formula	symmetry	case	functional	remark	result
Ti3VCN3	R3m	substitutional P impurity at the N site (P_N) (site 2 of 3), 1/12 substitution	r2SCAN-L	doubtful: it includes the strain energy of another functional's geometry	substitution energy 3.19 eV
(100) Ni2ZrGe2 surface	I4/mmm	3.8 Å thick	r2SCAN meta-GGA	-	mean distance to the nearest neighbour 2.364 Å; distance between the film's outermost nuclei 2.619 Å; shortest distance between two atoms 2.278 Å